Calculations on P63/mmc La(0001) on P-3m1 CaMg2Bi2(0001) with r²SCAN+rVV10 (remark: this method failed a lab check: work of separation) yield an interface separation energy of 1.51 J/m^2.

Calculations on P42/mnm Ti2N(210) on F-43m ZnS(110) with r²SCAN+rVV10 (remark: this method failed a lab check: work of separation) yield an interface separation energy of 2.24 J/m^2.

With r²SCAN+rVV10, we obtain for P42/nmc HfO2(001) covered by Fm-3m SrO(100) an interface separation energy of 0.951 J/m^2, a shortest distance across the interface of 2.56 Å and a potential step due to the interface dipole of -2.02 eV.

With r²SCAN+rVV10, we obtain for P-4m2 Ga2AsP(100) [zincblende (110)] covered by I4/mmm SnF4(001), lattice match 2 an interface separation energy of 0.227 J/m^2, a shortest distance across the interface of 2.18 Å and a potential step due to the interface dipole of 1.79 eV.